DFT results

Task: estimate the HSE06 ΔSCF on r2SCAN geometries result for an In atom (neighbours O at 2.06, 2.08, 2.08 and 2.09 Å; nearest metal In at 3.16 Å; 2.26 Å from the defect) at an O vacancy (charge +2; the missing O was bonded to 1 In, 1 Ga and 1 Zn; nearest metals Ga at 2.0 Å, Zn at 2.1 Å, In at 2.3 Å, Ga at 2.6 Å and Ga at 3.3 Å) in reduced-density amorphous InGaZnO4 (ρ = 5.53 g cm⁻³) (remark: not checked against measurements; a learned potential made the glass; includes a lasting rearrangement of the glass; without the cell's charged background, about 0.2 eV higher per unit of positive charge).
Answer: In 3d core-level binding energy shift relative to the In average in the defect-free film 0.84 eV